First-principles data

Compound, System, Theory, Length of the Rh-O bond being cleaved [angstrom], Mayer bond index of the breaking Rh···O bond, Length of the Si-H bond being cleaved [angstrom], Mayer bond index of the breaking Si···H bond, d(Rh–H) of the forming bond [angstrom], BO_Mayer(Rh–H) of the forming bond
transition state of the gas-phase ligand exchange Rh(C2H4)2(acac) + Si2H6 → RhH(C2H4)2 + CH3C(O)CHC(CH3)OSiH2SiH3, singlet path; acac: acetylacetonate, ωB97X-D3(BJ), 2.11, 0.39, 1.59, 0.59, 1.73, 0.35